First-principles data

Q: What does DFT (r2SCAN) give for Cu substituting for Ta at the (11-21) twin boundary in WC-type TaN (substituting for Ta 2.1 Å from the boundary plane, one solute atom per 0.66 nm²) (remark: not checked against measurements)?
A: The segregation energy from a substitutional site in bulk TaN (negative if bound) is -0.88 eV.